DFT results

1. amorphous oxide of In and Zn in the atomic ratio 5:1, O atom (bonded to 3 In and 1 Zn; 2.85 Å from the defect) at interstitial H (charge -1; as H on metal; nearest metals In at 1.9 Å, In at 1.9 Å, In at 3.1 Å, In at 3.3 Å and Zn at 3.4 Å): HSE06 on r²SCAN geometries (remark: such values missed their lab check; a learned potential made the glass; usually not the lowest form at this charge) ¹⁷O quadrupolar coupling constant C_Q -1.91 MHz